SiH2(NMe2)2 adsorbed on hydroxylated α-Al2O3(0001), with 15.3 bridging OH per nm², adsorbed without dissociation, 0.73/nm²
functional: r2SCAN+rVV10
shortest hydrogen bond (O-H···N, from the surface's H to the acceptor): 1.95 Å
largest change in Si-N bond length on adsorption: 0.027 Å
largest change in C-N bond length on adsorption: 0.017 Å
largest change in Si-H bond length on adsorption: -0.012 Å

HCl adsorbed on amorphous SiO2 (OSiMe3: 2.1 nm⁻², OH: 2.1 nm⁻²), adsorbed without dissociation, 0.69/nm²
functional: r2SCAN+rVV10
remark: one small patch, and a learned potential made the glass; the surface is metastable, as it has a lower form
shortest hydrogen bond (Cl-H···O, from the adsorbate's H to the acceptor): 1.78 Å
largest change in Cl-H bond length on adsorption: 0.032 Å